Task: estimate the a mean-field microkinetic model on optB88-vdW//rev-vdW-DF2 (worse than guessing on published processes) result for Ru thermal ALD on Ru(0001) with Ru(acac)2(CO)2 as precursor and HCOOH as co-reactant (doses: 10 Pa for 2 s then 100 Pa for 10 s, with 5 s purges, acac: acetylacetonate) (remark: this model missed its lab check; the model has no sink for the precursor's carbon, so any that stays limits growth; no sign that the precursor is stable).
Answer: atomic layer deposition window, upper temperature (scanned 50–400 °C) 400 °C

Task: estimate the ωB97X-D3(BJ) result for the gas-phase protolysis PtCl2(CO)2 + CH3OH → Pt(CH3O)Cl(CO)2 + HCl.
Answer: Pt–Cl bond distance (reacting bond, first reactant) 2.28 Å, Mayer bond order in reactant 1 of the Pt–Cl bond involved in the reaction 0.81, q(Pt) (Hirshfeld, reactant 1) 0.33 e, separation between the H and O atoms of the second reactant's reacting bond 0.96 Å and Mayer bond order of the reacting H-O bond in the second reactant 0.98

Q: What does hybrid DFT (HSE06) give for the O(i) defect in 4H-SiC (space group P63mc) (in the most stable geometry along its diffusion pathway) (remark: a rival form or path lies close; not checked against measurements)?
A: The lowest principal elastic dipole moment at charge 0 (positive sign: defect expands the lattice) is 3.0 eV, the middle principal value of the elastic dipole tensor Pij at q = 0 (positive = expands the crystal) is 7.7 eV and the P1 in the 0 charge state (elastic dipole principal values ordered P1 ≥ P2 ≥ P3, positive for dilatation of the crystal) is 31.7 eV.

Q: What does RPBE//rev-vdW-DF2 give for the reaction CH3N* → CH2N* + H* on Si-terminated C54-TiSi2(111) (remark: not checked against measurements)?
A: The ΔE of reaction with adsorbates at infinite separation is 0.77 eV.

Q: What does LAK ΔSCF on r²SCAN geometries give for a Ti atom (bonded to 1 O at 1.78 Å and 5 N at 2.08 to 2.38 Å; bonded to the added O; 0.3 Å outside the electrode's outer plane) at interstitial O (2.0 Å into the amorphous SiO2 from the electrode's outer plane) in a stack of amorphous SiO2 between TiN(001) electrodes with 1.7 more O per nm² (remark: atoms' shifts narrowly missed their lab check; one small model of the interface)?
A: The Ti 2p core-level shift relative to the same atom in the defect-free structure is 0.81 eV.

Q: What does r²SCAN on r²SCAN+rVV10 geometries give for a C atom (in C2H6Ga; bonded to 3 H and Ga; one of 2 alike) of reacted GaMe3 (split into C2H6Ga (on Si) and CH3 (on Si)) on bare Si(100), with buckled dimers (p(2×2)) (coverage 0.85 per nm²) (remark: other products may be lower)?
A: The ground-state QTAIM charge of C is -0.38 e, the C Bader charge (core-hole state, incl. hole charge) is -1.22 e, the increase in the adsorbate's Bader electron population with the core hole (an overestimate of the charge transfer) is 0.37 and the initial-state C 1s CLS range over like atoms (max − min) is 0.09 eV.

Q: What does ωB97M-V//PBE0-D3(BJ) give for the gas-phase reaction NbHCl4 → NbCl3 + HCl (remark: not checked against measurements)?
A: The reaction enthalpy at 298 K is 145.9 kJ mol⁻¹, the G(products) − G(reactants) at 298 K and 1 bar is 96 kJ mol⁻¹, the G(products) − G(reactants) at 500 K and 1 bar is 64 kJ mol⁻¹ and the G(products) − G(reactants) at 700 K and 1 bar is 32 kJ mol⁻¹.

Q: What does transition-state theory on rev-vdW-DF2//r²SCAN+rVV10 give for the reaction Hf(NMe2)4 → C8H23HfN4* + H* (by C-H scission; Hf(NMe2)4 = tetrakis(dimethylamido)hafnium) at a full inhibitor layer of 2,2,6,6-tetramethyl-3,5-heptanedione (enol) (bound by Hthd → C11H19O2* + ½ H2; 1.3 per nm²), less one molecule per cell, on bare W(110) surface (at a gas pressure of 10 Pa, in a 1.48 nm² simulation cell) (remark: not checked against measurements; with estimated vibrations)?
A: The lg(r_net / s⁻¹) per site, competing pathways excluded, T = 150 °C is 4.1, the lg(r_net / s⁻¹) per site, competing pathways excluded, T = 250 °C is 4.1 and the lg(r_net / s⁻¹) per site, competing pathways excluded, T = 350 °C is 4.0.

Q: What does transition-state theory on r²SCAN+rVV10 give for the reaction OH* + Hacac → acac* + H2O (Hacac = acetylacetone (enol)) on native oxide of molybdenum, modeled as amorphous MoO3 with 4.1 OH per nm² (at a gas pressure of 10 Pa, in a 1.46 nm² simulation cell) (remark: this method missed its lab check on sticking probabilities; a structure isn't fully relaxed; one patch of a glass that a learned potential made)?
A: The Ea(from adsorbed state, 250 °C) in the Arrhenius rate law is 0.48 eV, the log10 of the frequency factor for reaction of the adsorbed molecule in s⁻¹ at 250 °C is 12.9 and the log10 k_fwd (k_fwd in s⁻¹, adsorbed reactant) at 250 °C is 8.3.

Task: estimate the hybrid DFT (HSE06) result for P21/c Hf0.5Zr0.5O2 with 3.12% of the cations replaced by Al and 3.12% by Ta (fully relaxed, single Hf15Zr15AlTaO64 SQS) (remark: not checked against measurements).
Answer: mean optical dielectric constant 4.39

Q: What does DFT (r2SCAN) give for ruthenium on a nickel site at an antiphase domain boundary lying on (112) in cubic NiAl (space group Pm-3m) (R = 1/2[11-1])?
A: The ruthenium Bader net charge at the nearest site to the fault plane is -3.01 e, the shortest interatomic distance from Ru at the site adjacent to the fault plane (closest site) is 2.511 Å, the ruthenium Bader net charge away from the fault (bulk-like site) is -3.13 e, the shortest interatomic distance to Ru at a site far from the fault is 2.515 Å and the defect relaxation volume away from the fault, in the bulk-like region is 3.6 Å3.

Task: estimate the rev-vdW-DF2 result for the reaction Ir(MeCp)(cod)* → Ir(MeCp)* + cod* on Ir(211) (cod: 1,5-cyclooctadiene) (remark: this method puts whole depositions too far uphill).
Answer: ΔE of reaction with adsorbates at infinite separation -1.41 eV